Computed values

When a (100)-oriented surface of InAlO3 (indium aluminum oxide) [C2/m] (12.6 Å thick) is calculated with PBE+D3(BJ), the VBM depth below vacuum is 6.7 eV. We ran HSE06@PBE on a (010)-oriented surface of In2GaAl2As5 (indium gallium aluminum arsenide) [Cm] (8.3 Å thick) and found that its VBM depth below vacuum is 5.5 eV. When a (110)-oriented surface of Ag3Br2I [I4/mmm] (8.7 Å thick) is calculated with PBE+D3, the VBM depth below vacuum is 5.2 eV. When a sheet of Pd2TeSe3 [P21] (2 layers) is calculated with PBE+rVV10L (remark: doubtful), the VBM depth below vacuum is 4.8 eV. We ran PBE on a (11-20)-oriented surface of Ga2AlSb3 (gallium aluminum antimonide) [P3m1] (4.4 Å thick) and found that its VBM depth below vacuum is 4.9 eV. When a (110)-oriented surface of zinc blende CdSe (11.0 Å thick) is calculated with r2SCAN, the VBM depth below vacuum is 5.9 eV. When CdSe (wurtzite, P63mc) is measured, the ionisation energy is 6.62 eV ((110) face, photothreshold). We ran PBEsol on a (10-11)-oriented surface of rosiaite-type SrSb2O6 (14.0 Å thick) and found that its VBM depth below vacuum is 6.8 eV. We ran RPBE on the (11-20) surface of Mg5S4Te [R-3m] (7.5 Å film) and found that its VBM depth below vacuum is 4.4 eV. When a (010)-oriented surface of AgCuS (silver copper sulfide) [Cmcm] (13.4 Å thick) is calculated with PBEsol, the VBM depth below vacuum is 4.8 eV. When the (001) surface of galena (PbS) [Fm-3m] (12.0 Å film) is calculated with HSEsol, the VBM depth below vacuum is 4.9 eV. When PbS (Fm-3m) is measured, the ionisation energy is 5 eV (photoemission threshold). We ran PBE+D3(BJ) on a sheet of Bi3SbTe6 [Cm] (2 layers) (remark: doubtful) and found that its VBM depth below vacuum is 4.9 eV. When a (11-20) film of GaAlPSb (about 8 Å thick (on the ordered crystal's own axes)) is calculated with HSE06@PBE, the VBM depth below vacuum is 5.4 eV. We ran PBE+D3(BJ) on a two-dimensional (2D) nanosheet of As2Se3 [C2/m] (number of layers: 4) and found that its VBM depth below vacuum is 5.1 eV. We ran PBE+D3(BJ) on a (110)-oriented surface of CsKS (cesium potassium sulfide) [F-43m] (5.5 Å thick) and found that its VBM depth below vacuum is 3.0 eV. We ran LDA on a (100)-oriented surface of CaMoS2Cl [I-4m2] (7.6 Å thick) and found that its VBM depth below vacuum is 5.3 eV. When a (10-10)-oriented surface of hexagonal CdTe (7.9 Å thick) is calculated with PBEsol, the VBM depth below vacuum is 5.3 eV. Experiment gives CdTe (F-43m) an ionisation energy of 5.7 eV. We ran HSE06@PBE on a (010)-oriented surface of Ta2O5 (tantalum oxide) [Cmmm] (19.5 Å thick) and found that its VBM depth below vacuum is 6.8 eV. When a (0001)-oriented surface of beta-Si3N4 (7.2 Å thick) is calculated with LDA, the VBM depth below vacuum is 6.0 eV. When a (10-10)-oriented surface of wurtzite ZnS (6.6 Å thick) is calculated with HSE06@PBE, the VBM depth below vacuum is 6.8 eV. Experimentally, ZnS (phase not stated) has an ionisation energy of 7.6 eV. We ran r2SCAN on a (110)-oriented surface of MgGeP2 [I-42d] (6.1 Å thick) and found that its VBM depth below vacuum is 5.5 eV. We ran r2SCAN on the (11-20) surface of KCaCO3F [P-6m2] (12.9 Å film) and found that its VBM depth below vacuum is 6.0 eV. When a two-dimensional (2D) nanosheet of ordered In0.5Ga0.5S [P63mc] (1 layer thick) is calculated with HSE06@PBE (remark: doubtful), the VBM depth below vacuum is 7.1 eV. When a two-dimensional (2D) nanosheet of scacchite (MnCl2) (number of layers: 3) is calculated with PBEsol (remark: not the ground state), the VBM depth below vacuum is 6.2 eV. When a (11-20)-oriented surface of CdHgSeTe [P3m1] (9.1 Å thick) is calculated with LDA, the VBM depth below vacuum is 5.7 eV.